Computed values

Task: estimate the r2SCAN+rVV10 result for a free-standing (011) film of 8 cation layers cut from polar orthorhombic (Pca21) ZrO2 (polar axis c, with 1 H2O taken up on each face per 38 Å² cell) (remark: not checked against measurements; it may have no barrier to the lower form; sensitive to the arrangement of H; only metastable; the k-mesh can miss a band edge).
Answer: ionization potential of the positively poled surface 5.37 eV, ionisation energy I of the surface with negative bound charge 7.29 eV, electron affinity E_vac − E_C on the side with positive bound polarization charge 2.15 eV, electron affinity of the negative polar surface 4.07 eV and calculated E_g (counting any surface states) 3.22 eV

Task: estimate the HSE06 on r2SCAN+rVV10 geometries result for an isolated slab with 3 metal-atom layers built from bulk P42/nmc Hf0.5Zr0.5O2 in the (101) orientation (hkl relative to a 3.6 Å × 3.6 Å × 5.2 Å cell, alternating Hf and Zr cation planes, unpassivated) (remark: not checked against measurements; it may have no barrier to the lower form; only metastable; the k-mesh can miss a band edge).
Answer: IE (higher-E_vac face) 7.85 eV, depth of the valence band maximum below the lower of the two surface vacuum levels 7.82 eV, electron affinity of the surface with the higher vacuum level 2.30 eV, electron affinity (EA) on the lower-vacuum-level side 2.28 eV and calculated E_g (counting any surface states) 5.54 eV